Relaxed structures from a DFT study of a Ga dangling bond (backed by three N) near the interface of Si3N4 on GaN(1-100)

They can include metastable forms and reference structures, such as a clean host or a free molecule. Learned potentials proposed many of the starting structures, and made any amorphous part.

A periodic cell (Ga80H17N150Si50, charge -1), relaxed in HSE06:
297
Lattice="12.7344 0 0 0 10.3688 0 -0.7444 -0.0573 24.4299" pbc="T T T"
Ga 4.69 2.421 0.453
Ga 10.944 2.44 0.523
Ga 7.79 2.594 0.451
N 4.562 4.47 0.529
N 1.432 9.61 0.613
Ga 1.47 2.527 0.657
N 10.833 4.46 0.749
N 1.299 4.577 0.695
N 7.696 4.609 0.7
N 10.849 9.693 0.685
Ga 1.284 7.688 0.91
Ga 10.84 7.728 0.929
Ga 4.556 7.75 0.931
N 4.738 9.691 0.853
Ga 7.717 7.712 0.963
N 7.772 9.652 0.977
N 9.343 1.951 1.539
Ga 12.545 10.336 1.518
N 3.098 1.932 1.598
N 12.546 1.922 1.552
N 6.258 1.991 1.579
Ga 2.957 5.135 1.579
Ga 3.034 10.34 1.636
Ga 9.359 0.012 1.732
Ga 6.107 5.128 1.687
Ga 9.283 5.139 1.74
Ga 12.447 5.145 1.693
Ga 6.223 0.054 1.792
N 2.917 7.087 1.754
N 6.106 7.064 1.838
N 12.42 7.104 1.847
N 9.287 7.078 1.877
Ga 12.524 2.541 3.436
Ga 3.023 2.559 3.448
Ga 9.341 2.556 3.446
N 2.972 4.514 3.441
N 12.528 9.719 3.417
Ga 6.182 2.572 3.458
N 6.129 4.511 3.51
N 9.307 4.497 3.547
N 12.494 4.494 3.511
N 2.977 9.7 3.469
N 9.357 9.716 3.547
Ga 2.94 7.735 3.573
Ga 6.13 7.751 3.623
Ga 9.314 7.752 3.65
Ga 12.481 7.759 3.621
N 6.165 9.715 3.581
N 1.401 1.932 4.367
N 4.592 1.932 4.41
N 7.762 1.934 4.409
N 10.938 1.927 4.389
Ga 1.372 5.139 4.41
Ga 4.536 5.154 4.437
Ga 1.377 10.346 4.383
Ga 4.552 10.348 4.443
Ga 10.964 10.346 4.423
Ga 10.912 5.141 4.466
Ga 7.718 5.153 4.467
N 1.355 7.098 4.481
N 4.525 7.108 4.496
N 7.714 7.105 4.527
N 10.904 7.098 4.532
Ga 7.761 10.354 4.467
Ga 1.385 2.556 6.241
N 1.374 9.699 6.223
Ga 4.569 2.568 6.269
Ga 7.749 2.565 6.274
Ga 10.936 2.551 6.263
N 1.381 4.509 6.255
N 4.551 4.52 6.273
N 7.723 4.513 6.293
N 10.913 4.502 6.295
Ga 1.363 7.738 6.31
Ga 4.539 7.75 6.327
Ga 7.721 7.747 6.348
Ga 10.907 7.736 6.35
N 4.54 9.707 6.264
N 7.745 9.702 6.273
N 10.951 9.696 6.256
N -0.197 1.913 7.185
N 2.971 1.931 7.187
N 6.155 1.938 7.207
N 9.345 1.922 7.19
Ga -0.214 5.131 7.207
Ga 2.963 5.149 7.216
Ga 9.315 5.138 7.235
Ga 6.137 5.157 7.231
N 2.95 7.104 7.225
N 6.126 7.111 7.247
N 9.306 7.091 7.244
N 12.51 7.087 7.22
Ga -0.194 10.325 7.194
Ga 2.946 10.342 7.184
Ga 9.347 10.335 7.164
Ga 6.143 10.351 7.166
Ga 2.972 2.572 9.049
N -0.208 4.476 9.033
N -0.186 9.672 9.018
N 2.951 9.706 9.005
N 6.138 9.719 8.969
N 9.326 9.677 8.957
Ga -0.191 2.526 9.058
Ga 9.348 2.547 9.058
Ga 6.158 2.586 9.074
N 2.981 4.522 9.056
N 6.144 4.53 9.064
N 9.295 4.494 9.067
Ga -0.244 7.714 9.057
Ga 2.945 7.75 9.059
Ga 9.289 7.723 9.086
Ga 6.13 7.763 9.089
Ga 4.554 0.019 9.878
N 10.888 7.031 9.936
Ga 7.746 10.343 9.865
Ga 10.924 10.288 9.896
N 1.411 1.897 10
N 7.758 1.94 9.993
N 10.947 1.875 9.968
N 4.55 1.982 10.01
Ga 1.374 5.117 9.984
Ga 10.916 5.08 9.969
Ga 4.572 5.167 10.024
N 1.351 7.076 9.95
N 4.531 7.12 9.99
N 7.695 7.101 10.043
Ga 1.384 10.306 10.024
Ga 7.712 5.15 10.051
N 10.87 9.576 11.632
N 7.721 9.679 11.624
N 4.607 9.769 11.648
Ga 11.003 2.426 11.849
N 1.401 4.441 11.798
N 10.916 4.382 11.768
Ga 1.289 7.738 11.765
Ga 10.839 7.651 11.768
Ga 4.477 7.815 11.8
N 1.449 9.674 11.848
Ga 1.427 2.482 11.866
Ga 7.799 2.589 11.862
Ga 4.553 2.657 11.882
N 7.663 4.541 11.909
N 4.608 4.606 11.886
Ga 7.664 7.757 11.914
Ga 6.207 0.04 12.549
N 6.171 1.963 12.646
N -0.3 6.977 12.646
Ga 9.333 10.144 12.583
Ga -0.227 5.008 12.745
N 2.852 7.084 12.717
N 9.373 1.732 12.785
N -0.106 1.781 12.793
Ga 9.345 4.953 12.792
Ga 2.934 5.152 12.769
N 9.277 6.931 12.789
Ga 3.107 10.3 12.766
N 6.007 7.359 12.94
N 3.035 1.907 12.99
Ga 6.123 5.293 13.041
Ga -0.327 10.036 12.96
H 6.164 2.14 13.65
N 3.868 9.137 14.14
Si 2.692 7.964 14.249
N 8.923 9.199 14.156
Si -0.367 7.757 14.253
N 9.309 3.869 14.374
N -0.288 4.041 14.362
N 3.182 4.328 14.416
Si 5.47 8.54 14.356
N 6.363 9.972 14.382
Si 9.588 2.178 14.502
Si -0.102 2.374 14.465
Si 9.281 7.566 14.468
Si 2.917 2.648 14.65
N 1.144 8.537 14.691
N 6.021 4.985 14.993
N 11.169 1.745 15.117
N 10.842 7.645 15.076
Si 7.879 10.041 15.172
N 0.196 6.403 15.335
N 1.409 2.149 15.409
H 11.176 0.813 15.515
Si 4.481 4.411 15.528
N 8.419 6.307 15.492
N 8.589 1.222 15.626
N 2.871 7.075 15.689
N 4.279 2.644 15.814
Si -0.354 4.911 15.805
N 5.584 7.565 15.762
Si 9.182 4.68 15.851
H 10.963 7.053 15.88
Si 6.762 6.289 16.03
Si 1.258 7.436 16.067
H 7.335 3.517 16.467
N 10.78 4.882 16.497
N 7.721 9.038 16.534
Si 4.192 7.098 16.685
H 6.756 8.75 16.658
N 2.25 0.117 16.911
N 8.263 3.553 16.886
N 4.283 5.359 16.995
Si 1.631 1.757 17.136
H 1.586 4.923 17.104
N 0.635 4.587 17.216
Si 8.661 1.876 17.287
Si 4.427 2.242 17.477
N 0.811 8.014 17.57
H 9.925 9.78 17.606
Si 1.058 9.71 17.846
N 6.621 6.253 17.904
Si 8.544 9.462 17.942
N 12.068 9.958 17.941
N 4.788 0.607 18.044
N 2.852 2.532 18.142
Si 10.872 5.349 18.111
N 3.852 8.096 18.072
Si 3.443 9.843 18.104
N 5.63 3.286 18.246
N 7.747 0.662 18.299
N 0.247 2.026 18.25
N 10.108 2.114 18.273
Si 5.386 5.088 18.256
N 10.919 7.034 18.331
Si 12.093 8.216 18.454
Si 11.52 1.062 18.693
Si 0.379 3.732 18.687
H 2.347 6.188 18.852
Si 6.221 0.277 19.024
N 9.343 5.132 18.969
N 8.466 8.075 18.962
N 11.582 4.22 19.224
N 2.102 9.844 19.24
Si 6.864 7.507 19.268
Si 9.968 3.521 19.395
Si 9.545 6.838 19.388
Si 3.429 6.998 19.402
N 6.048 9.007 19.401
N 4.772 5.853 19.711
Si 5.794 2.769 19.909
Si 2.754 2.896 19.855
N 1.57 4.185 19.907
H 7.505 4.349 19.894
N -0.144 8.376 20.071
H 5.344 8.931 20.128
N 11.064 0.473 20.354
N 6.028 1.176 20.512
N 4.312 3.267 20.506
Si 1.485 8.921 20.512
N 6.954 3.846 20.591
N 2.822 7.824 20.807
N 9.45 2.833 20.922
H 12.079 3.335 20.923
N 2.097 1.823 20.99
N 9.963 6.878 21.015
N 6.883 7.23 21.001
Si 4.783 4.8 21.111
H 10.674 6.174 21.224
Si 11.879 9.515 21.156
H 2.728 1.116 21.334
H 6.995 6.272 21.29
Si 10.62 1.713 21.547
Si 1.752 4.984 21.459
N -0.645 2.55 21.565
N 0.7 9.773 21.807
Si 8.027 3.236 21.873
N 3.353 5.22 21.878
Si 0.951 2.325 22.148
Si 5.893 1.012 22.298
N 1.165 6.387 22.361
Si 9.78 7.828 22.384
Si 6.939 8.266 22.439
H 11.571 3.917 22.456
Si 2.626 7.443 22.495
N 10.973 9.064 22.515
N 8.514 9.032 22.648
N 1.218 3.92 22.657
N 5.58 4.85 22.687
N 5.747 9.59 22.672
N 7.121 2.108 22.908
N 8.451 4.602 22.859
N 11.456 4.854 22.865
N 2.694 9.18 23.102
N 10.136 1.323 23.188
N 4.438 1.255 23.306
Si 0.335 5.195 23.426
Si 4.075 5.294 23.432
Si 9.835 10.022 23.378
Si 1.221 10.078 23.379
Si 6.996 5.333 23.523
Si 4.189 9.922 23.53
N 1.022 1.388 23.557
Si 9.955 5.161 23.579
N 6.896 7.03 23.646
N 9.892 6.824 23.733
N 3.745 6.925 23.681
H 0.014 6.817 24.082
H 6.967 9.847 24.422

A periodic cell (Ga160H35N300Si100, charge +1), relaxed in HSE06:
595
Lattice="12.7344 10.3688 0 -12.7344 10.3688 0 -0.7444 -0.0573 24.4299" pbc="T T T"
H -5.023 9.908 0.002
Ga -1.794 2.439 0.525
N 4.559 4.47 0.526
Ga -8.05 12.791 0.456
Ga -1.796 12.809 0.533
Ga 4.684 12.79 0.453
Ga -4.95 12.963 0.453
Ga 7.786 12.963 0.451
N 4.558 14.84 0.529
N -11.306 9.608 0.616
N 1.426 9.61 0.622
Ga 1.466 2.527 0.659
N -5.043 4.609 0.7
N 1.294 4.576 0.696
N -1.891 9.692 0.696
N 10.846 9.692 0.687
Ga 1.465 12.899 0.666
N -1.909 14.827 0.75
N 1.292 14.946 0.701
N -5.045 14.978 0.696
N -1.906 4.457 0.751
Ga -1.899 7.726 0.931
Ga 1.28 7.687 0.912
Ga -8.18 7.75 0.932
Ga 4.554 7.751 0.932
N -7.998 9.691 0.858
N 4.734 9.691 0.854
Ga -1.898 18.096 0.928
Ga 1.28 18.056 0.914
Ga -5.02 7.712 0.967
Ga 7.716 7.711 0.961
N -4.965 9.65 0.986
N 7.771 9.65 0.977
Ga -0.195 10.335 1.522
Ga 12.542 10.334 1.517
N -3.397 12.318 1.548
N 9.339 12.317 1.54
N -0.191 1.919 1.554
Ga 2.954 5.134 1.575
Ga -9.702 10.338 1.637
Ga 3.031 10.34 1.638
N -9.64 12.298 1.599
N -0.193 12.289 1.561
N 3.095 12.299 1.602
N -6.479 12.357 1.582
N 6.255 12.358 1.577
Ga 2.953 15.503 1.578
Ga -3.455 5.136 1.738
Ga -0.291 5.143 1.691
Ga 6.105 5.126 1.684
Ga -3.38 10.379 1.742
Ga 9.357 10.379 1.732
Ga -3.457 15.505 1.738
Ga -0.293 15.512 1.694
Ga 6.104 15.496 1.686
N -6.632 7.063 1.841
N -0.319 7.102 1.847
N 2.915 7.085 1.754
N 6.105 7.062 1.835
Ga -6.512 10.42 1.799
Ga 6.223 10.421 1.788
N -0.319 17.471 1.848
N 2.915 17.454 1.755
N -3.451 7.075 1.88
N -3.45 17.443 1.876
Ga -0.209 2.537 3.432
Ga 3.027 2.555 3.445
N 2.975 4.51 3.44
N -0.207 9.716 3.427
Ga -3.392 12.922 3.448
Ga -0.211 12.907 3.439
Ga 3.025 12.926 3.447
Ga 9.343 12.922 3.441
N 2.972 14.88 3.444
N -0.203 20.084 3.421
N -3.426 4.493 3.547
N -0.24 4.49 3.511
N -9.752 9.697 3.475
N 2.979 9.697 3.475
N 9.362 9.711 3.549
Ga -6.547 12.936 3.458
Ga 6.185 12.938 3.452
N -6.6 14.875 3.51
N -3.425 14.861 3.548
N -0.241 14.859 3.515
N 6.13 14.877 3.511
Ga -6.602 7.748 3.623
Ga -3.42 7.748 3.648
Ga 2.942 7.731 3.568
Ga 6.136 7.747 3.616
Ga 9.316 7.747 3.645
Ga -0.254 7.756 3.618
N -6.559 9.712 3.596
N -3.375 9.712 3.561
N 6.174 9.711 3.581
Ga -0.254 18.125 3.619
Ga 2.941 18.101 3.571
N -1.794 1.923 4.39
N 1.403 1.928 4.368
Ga 1.375 5.134 4.399
Ga 4.542 5.149 4.427
Ga -11.353 10.343 4.38
Ga -8.177 10.345 4.445
Ga -1.769 10.343 4.43
Ga 1.379 10.344 4.38
Ga 4.56 10.346 4.433
Ga 10.968 10.342 4.42
N -8.138 12.296 4.411
N -4.967 12.297 4.421
N -1.795 12.291 4.401
N 1.402 12.297 4.374
N 4.595 12.297 4.409
N 7.765 12.298 4.409
Ga 1.373 15.505 4.405
Ga 4.538 15.52 4.43
Ga -1.821 5.137 4.457
Ga -5.015 5.15 4.46
N -8.208 7.105 4.497
N -5.019 7.102 4.532
N -1.829 7.094 4.533
N 1.356 7.094 4.478
N 4.53 7.102 4.489
N 7.718 7.099 4.528
Ga -4.964 10.349 4.483
Ga 7.77 10.349 4.465
Ga -5.012 15.516 4.464
Ga -1.822 15.506 4.463
N -1.829 17.461 4.535
N 1.355 17.463 4.483
Ga 1.393 2.55 6.232
N -11.352 9.695 6.23
N 1.379 9.696 6.233
Ga 1.391 12.922 6.237
Ga -1.794 2.546 6.253
N -5.007 4.51 6.292
N -1.819 4.498 6.293
N 1.387 4.504 6.252
N 4.563 4.514 6.269
Ga -8.19 7.747 6.32
Ga -5.008 7.743 6.345
Ga -1.824 7.731 6.341
Ga 1.37 7.733 6.297
Ga 4.553 7.745 6.308
Ga 7.731 7.741 6.34
N -8.179 9.704 6.276
N -4.964 9.7 6.306
N -1.776 9.691 6.275
N 4.559 9.702 6.26
N 7.765 9.697 6.279
N 10.961 9.691 6.261
Ga -8.153 12.931 6.261
Ga -4.974 12.927 6.277
Ga -1.793 12.915 6.264
Ga 4.58 12.936 6.257
Ga 7.757 12.93 6.264
N -5.001 14.874 6.297
N -1.816 14.864 6.301
N 1.384 14.874 6.259
N 4.556 14.886 6.274
Ga -1.821 18.1 6.344
Ga 1.368 18.104 6.304
N -0.191 1.91 7.185
Ga -3.417 5.134 7.221
Ga -0.209 5.124 7.187
Ga 2.975 5.143 7.194
N -6.603 7.109 7.247
N -0.22 7.083 7.214
N 2.961 7.098 7.207
N 6.135 7.105 7.242
Ga -9.777 10.339 7.177
Ga -6.576 10.348 7.173
Ga -3.362 10.328 7.201
Ga -0.19 10.324 7.192
Ga 2.967 10.342 7.155
Ga 6.163 10.348 7.154
Ga 9.365 10.329 7.17
N -9.753 12.295 7.183
N -6.569 12.303 7.215
N -3.377 12.281 7.213
N -0.19 12.277 7.2
N 2.98 12.297 7.184
N 6.164 12.304 7.205
N 9.352 12.285 7.192
Ga -6.588 15.519 7.222
Ga -3.413 15.5 7.232
Ga -0.21 15.495 7.199
Ga 2.968 15.518 7.204
Ga 6.142 15.523 7.22
N -3.42 17.453 7.25
N -0.219 17.451 7.224
N 2.954 17.471 7.225
Ga -0.187 20.692 7.187
N -3.421 7.091 7.252
Ga -3.38 2.543 9.044
Ga -0.186 2.521 9.044
N -0.208 4.476 9.026
N 2.998 4.518 9.042
Ga -9.778 7.747 9.047
Ga -0.235 7.706 9.031
Ga 2.973 7.74 9.022
N -9.765 9.704 9.014
N -6.565 9.719 8.988
N -3.352 9.671 9.035
N -0.171 9.667 9.044
N 2.991 9.698 8.984
N 6.173 9.715 8.964
N 9.36 9.669 8.982
Ga -9.743 12.938 9.029
Ga 2.995 12.949 9.028
N -0.205 14.841 9.041
Ga -0.236 18.082 9.046
N -0.173 20.039 9.027
N -3.436 4.495 9.062
Ga -3.445 7.713 9.08
Ga -6.599 7.762 9.074
Ga 6.146 7.758 9.069
Ga -3.377 12.907 9.065
Ga -0.181 12.893 9.057
Ga -6.562 12.952 9.069
Ga 6.174 12.955 9.057
N -6.577 14.895 9.065
N -3.428 14.854 9.076
N 2.987 14.895 9.056
N 6.149 14.898 9.06
Ga -3.44 18.083 9.078
Ga 4.594 10.397 9.846
Ga -1.819 5.081 9.943
Ga 1.389 5.106 9.941
N -1.837 7.048 9.945
N 1.367 7.068 9.91
Ga -4.965 10.344 9.888
Ga 1.44 10.315 9.936
Ga 7.774 10.341 9.866
Ga 10.946 10.277 9.912
Ga -8.159 10.393 9.874
N -1.836 17.402 9.947
N -1.78 1.864 9.968
N 1.425 1.899 9.989
Ga -5.022 5.145 10.04
Ga 4.585 5.163 10.01
N -8.196 7.123 9.985
N -5.037 7.099 10.038
N 4.541 7.117 9.975
N 7.702 7.095 10.04
Ga -11.33 10.313 9.992
Ga -1.763 10.272 9.962
N -1.766 12.219 10.003
N -4.962 12.305 10.008
N 1.431 12.264 10
N 7.77 12.306 9.992
N -8.172 12.353 10.012
N 4.564 12.354 10.002
Ga -1.814 15.449 9.961
Ga -5.016 15.513 10.05
Ga 1.381 15.492 9.968
Ga 4.582 15.541 10.012
N 1.357 17.451 9.953
N 7.782 9.674 11.633
N -8.107 9.773 11.647
N 4.654 9.771 11.614
N -1.836 4.387 11.746
Ga 1.319 7.681 11.7
N 10.961 9.578 11.699
N -4.943 9.674 11.655
Ga -1.76 2.442 11.823
Ga 1.469 2.51 11.833
N 1.42 4.457 11.769
Ga -1.899 7.597 11.771
Ga -8.247 7.816 11.785
Ga 4.498 7.817 11.767
N -1.695 9.562 11.846
N 1.525 9.651 11.79
Ga 1.487 12.882 11.842
N -1.821 14.739 11.769
N 1.404 14.815 11.796
Ga -1.897 18.003 11.766
Ga 1.298 18.098 11.756
N -5.074 4.541 11.904
N 4.614 4.615 11.883
Ga -5.087 7.75 11.889
Ga 7.66 7.753 11.894
N -11.295 9.688 11.859
Ga -1.757 12.804 11.852
Ga -8.163 13.034 11.875
Ga -4.934 12.959 11.867
Ga 4.587 13.045 11.861
Ga 7.808 12.957 11.852
N -5.069 14.908 11.918
N 4.615 14.985 11.881
Ga -6.498 10.406 12.548
Ga 6.255 10.41 12.528
N -0.284 6.913 12.588
Ga 9.372 10.136 12.629
Ga -0.061 10.217 12.64
N 6.184 12.329 12.64
N -0.299 17.309 12.633
Ga -0.226 4.919 12.683
N 2.849 7.106 12.701
Ga -3.371 10.136 12.67
Ga 3.207 10.361 12.721
N -6.555 12.327 12.652
Ga -0.231 15.316 12.724
N 2.857 17.459 12.704
N -0.093 1.861 12.757
Ga -3.402 4.944 12.784
Ga 2.947 5.163 12.757
N -3.468 6.935 12.761
Ga -12.953 10.248 12.759
Ga -9.59 10.329 12.769
N -3.343 12.088 12.803
N -0.056 12.135 12.8
N 9.385 12.098 12.79
Ga -3.396 15.31 12.804
Ga 2.95 15.527 12.765
N -3.46 17.295 12.768
N -6.729 7.367 12.934
N 5.998 7.372 12.929
Ga -6.61 5.296 13.046
Ga 6.119 5.299 13.048
N -9.696 12.295 12.983
N 3.051 12.299 12.977
H 6.177 12.502 13.645
H -6.567 12.502 13.656
N -8.894 9.155 14.136
N 3.828 9.2 14.105
Si -0.316 7.38 14.236
Si -10.065 7.97 14.228
Si 2.623 8.053 14.173
N -3.781 9.189 14.241
N 8.955 9.185 14.21
H -0.754 20.264 14.156
Si 5.44 8.561 14.335
Si -0.3 17.77 14.297
N -3.429 3.883 14.369
N -0.296 4.065 14.354
N 3.153 4.359 14.411
Si -3.475 7.528 14.437
Si -7.282 8.548 14.354
N -6.367 9.966 14.374
N 6.365 9.97 14.356
N -3.422 14.223 14.388
N -0.328 14.37 14.358
N 3.176 14.71 14.416
Si -3.461 17.898 14.444
Si -3.155 2.191 14.51
Si -0.107 2.399 14.464
N 0.931 8.581 14.49
Si -3.144 12.531 14.525
Si -0.084 12.719 14.494
Si -9.833 13.042 14.65
N 1.053 18.799 14.608
Si 2.925 13.031 14.658
N -1.852 7.517 14.905
N -6.732 15.378 14.996
N 6.021 15.367 14.994
N -1.855 17.865 14.959
N -1.569 1.791 15.123
N -1.545 12.028 15.078
Si -4.874 10.037 15.209
Si 7.868 10.035 15.181
N 1.394 2.159 15.398
N 0.316 6.33 15.389
N 1.415 12.512 15.41
N 0.289 16.632 15.412
Si 4.456 4.439 15.522
N -4.315 6.323 15.488
Si 4.48 14.794 15.531
N -4.33 16.682 15.484
H -1.555 0.875 15.553
N -4.146 11.588 15.645
N 8.58 11.592 15.621
N 2.796 7.292 15.669
N -7.167 7.572 15.749
N 5.525 7.583 15.729
H -1.559 11.223 15.69
N 2.871 17.51 15.692
Si -0.347 4.863 15.845
N -8.48 13.042 15.808
N 4.273 13.026 15.816
Si -3.548 4.686 15.852
H -1.778 7.379 15.907
Si -3.573 15.043 15.863
Si -0.375 15.178 15.853
H -1.797 17.66 15.949
Si -5.98 6.31 16.038
Si 6.734 6.327 16.03
Si 1.202 7.557 16.079
Si 1.267 17.802 16.092
H 7.335 13.897 16.448
N -1.949 4.893 16.5
N 7.657 9.037 16.538
H -5.438 13.905 16.505
N -1.971 15.217 16.516
N -5.074 9.048 16.569
Si -8.544 7.117 16.694
Si 4.134 7.156 16.663
H -6.049 8.803 16.701
H 6.673 8.843 16.688
N -4.473 3.559 16.872
N -10.523 10.486 16.898
N 2.195 10.487 16.917
N -4.498 13.927 16.894
N 4.206 5.415 16.962
N 4.263 15.744 16.988
Si 1.604 1.762 17.14
H 1.577 4.911 17.134
H 1.566 15.231 17.117
N 0.636 4.546 17.236
Si 1.612 12.14 17.161
N 0.63 14.859 17.235
Si 8.646 12.248 17.291
Si -4.101 12.254 17.311
Si -8.334 12.626 17.471
Si 4.414 12.62 17.483
N 0.744 8.067 17.567
H -2.856 9.781 17.598
H 9.883 9.765 17.567
N 0.773 18.392 17.558
N -6.131 6.266 17.893
N 6.578 6.273 17.876
Si 8.506 9.463 17.939
Si -11.71 9.721 17.852
Si 1.005 9.76 17.897
N -0.702 20.323 17.942
Si -4.232 9.474 17.968
N -0.728 9.976 17.954
N -7.97 10.987 18.028
N 4.762 10.979 18.035
Si -1.881 5.359 18.12
N -8.899 8.107 18.074
N 3.807 8.117 18.069
Si -9.318 9.852 18.098
Si 3.405 9.858 18.11
N -9.908 12.903 18.138
N 2.839 12.903 18.15
Si -1.885 15.716 18.125
Si 5.326 5.121 18.229
N -7.146 13.691 18.226
N 5.619 13.665 18.239
N 0.223 2.016 18.259
N -2.645 2.116 18.276
N -1.853 7.055 18.311
N -5.017 11.049 18.312
N 7.72 11.034 18.29
N 0.225 12.375 18.285
N -2.649 12.495 18.284
Si 5.371 15.465 18.253
N -1.845 17.411 18.304
Si -0.695 8.244 18.483
Si -0.668 18.589 18.469
Si -1.242 1.056 18.708
Si 0.36 3.717 18.716
Si -1.256 11.437 18.732
Si 0.359 14.078 18.737
H 2.306 6.214 18.856
H 2.34 16.562 18.855
N -3.41 5.139 18.965
N -4.297 8.082 18.976
N 8.436 8.074 18.951
Si -6.55 10.66 19.031
Si 6.193 10.651 19.025
N -3.413 15.508 18.973
N -1.171 4.231 19.227
N -10.658 9.846 19.233
N -1.172 14.598 19.243
Si -5.901 7.518 19.282
Si 6.831 7.513 19.268
N 2.072 9.865 19.257
Si -2.781 3.525 19.404
Si -3.22 6.844 19.396
Si 3.396 7.018 19.405
N -6.715 9.02 19.407
N 6.015 9.011 19.396
Si -2.785 13.9 19.418
Si -3.215 17.216 19.388
Si 3.419 17.377 19.41
N 4.744 5.879 19.695
N 4.77 16.237 19.709
Si 2.741 2.902 19.859
N 1.554 4.185 19.912
H -5.231 4.359 19.896
Si 5.791 13.147 19.908
Si -6.958 13.163 19.898
Si 2.751 13.271 19.871
N 1.56 14.553 19.921
H -5.237 14.732 19.886
N -0.162 8.389 20.081
H 5.337 8.942 20.149
N -0.156 18.742 20.074
H -7.398 8.95 20.157
N -1.703 10.84 20.376
N 11.045 10.836 20.36
Si -11.26 8.928 20.517
Si 1.469 8.939 20.535
N -6.742 11.566 20.506
N 6.011 11.551 20.507
N -8.438 13.664 20.494
N 4.31 13.65 20.499
N -5.786 14.221 20.578
N 6.951 14.219 20.588
N -9.922 7.834 20.81
N 2.804 7.842 20.811
N -3.291 2.837 20.927
N -3.294 13.209 20.937
H -0.671 3.362 20.952
N -2.776 6.888 21.013
N -5.87 7.24 21.009
N 6.867 7.234 20.997
N -10.632 12.192 20.997
N 2.111 12.196 21.013
H -0.676 13.738 20.972
N -2.775 17.263 21.006
Si 4.766 4.824 21.104
Si 4.778 15.178 21.114
H -2.068 6.181 21.223
Si -0.876 9.519 21.179
H -2.067 16.555 21.213
Si -0.868 19.882 21.165
H -5.789 6.279 21.3
H 6.992 6.277 21.285
H -9.972 11.526 21.372
H 2.779 11.548 21.404
N -0.646 2.544 21.55
Si 1.738 4.989 21.464
Si 1.743 15.358 21.473
Si -2.122 1.715 21.553
Si -2.127 12.089 21.568
N -0.646 12.91 21.555
N -12.046 9.778 21.807
N 0.678 9.786 21.82
N 3.339 5.245 21.873
Si -4.726 13.613 21.875
Si 8.018 13.608 21.878
N 3.347 15.592 21.877
Si 0.946 2.326 22.149
Si 0.946 12.697 22.158
Si -6.859 11.392 22.299
Si 5.882 11.383 22.299
N 1.148 6.393 22.36
Si -2.969 7.829 22.392
Si -5.807 8.275 22.45
Si 6.93 8.271 22.44
N 1.158 16.763 22.366
Si -2.964 18.2 22.386
H -1.174 3.911 22.472
Si 2.616 7.442 22.5
N -1.773 9.06 22.534
H -1.173 14.282 22.484
Si 2.618 17.82 22.502
N -1.768 19.431 22.523
N 8.505 9.036 22.646
N 1.21 3.923 22.659
N -4.231 9.036 22.654
N -6.998 9.6 22.672
N 5.736 9.593 22.667
N 1.204 14.294 22.665
N -7.165 15.228 22.676
N 5.576 15.226 22.685
N -4.291 4.604 22.86
N -1.287 4.853 22.865
N -5.627 12.483 22.905
N 7.111 12.478 22.905
N -4.295 14.978 22.855
N -1.288 15.225 22.866
N -10.049 9.185 23.105
N 2.68 9.182 23.104
N -2.608 11.693 23.202
N 10.13 11.693 23.191
N -8.312 11.63 23.307
N 4.425 11.625 23.303
Si 0.325 5.198 23.43
Si 4.067 5.298 23.431
Si -2.911 10.023 23.391
Si 9.827 10.024 23.382
Si -11.522 10.08 23.381
Si 1.212 10.083 23.391
Si 0.324 15.573 23.435
Si 4.07 15.666 23.433
Si -5.744 5.337 23.525
Si -8.554 9.927 23.534
Si 4.178 9.922 23.529
Si -5.749 15.706 23.52
N 1.014 1.389 23.558
Si -2.787 5.159 23.582
N -5.848 7.034 23.65
N 6.887 7.033 23.643
N 1.017 11.761 23.567
Si -2.79 15.53 23.58
N -2.855 6.821 23.736
N -8.994 6.929 23.681
N 3.737 6.928 23.683
N -2.853 17.193 23.731
H 0.005 6.813 24.087
H -0.001 17.178 24.09
H 6.97 9.848 24.422
